DFT results

Crystal, Case, Functional, Remark, Bader effective charge of the Si being attacked [e], Bader effective charge of the departing C atom [e], Bader charge on the S atom of the molecule [e], AIM charge on the hydrogen atom being transferred [e]
hydrogenated amorphous silicon carbide (SiC:H) with 42% H (modelled as Si40C44H60), "reaction Si-C + H2S → Si-SH + H-C of one molecule with one Si-C bond, at one 1.9 Å bond picked for a low transition state, with the attacked Si bonded to 4 C, and the leaving C to 4 Si at angles of 86°, 121° and 122° to the bond, at the transition state", r2SCAN+rVV10, the glass is a bond-switching model, 2.66, -2.20, -0.48, 0.01